{"compound": "RuIrCo2", "space_group": "P4/mmm", "method": "PET-OMat-S (machine-learned potential)", "c44 [GPa]": 195.2, "Poisson's ratio ν_H in the Hill approximation": 0.238, "polycrystalline longitudinal sound velocity [km s⁻¹]": 5.477, "aggregate shear-wave velocity V_S [km s⁻¹]": 3.212, "Debye temperature Θ_D from the average sound velocity [K]": 458.1}
{"compound": "InAlN2", "space_group": "P3m1", "method": "PBEsol+D3(BJ)", "calculated smallest valence-to-conduction band gap at the same k-point [eV]": 0.910, "observed": "Al0.5In0.5N (alloy, wurtzite, P63mc): optical gap 2.56 eV (film, sputtered on sapphire, degenerate n-type 10^20-10^21 cm-3, Burstein-Moss shifted)"}
{"compound": "hexagonal CaHgOS", "space_group": "P6₃mc, no. 186", "system": "biaxial ε_∥ = +1.6%, (0001) plane", "method": "r2SCAN", "volume per atom [Å³ per atom]": 20.2}
{"compound": "InAlSb2", "space_group": "P-4m2", "system": "+3% shear strain between [001] and [110]", "method": "PBE", "remark": "without LO-TO splitting", "top zone-centre optical mode [cm⁻¹]": 303}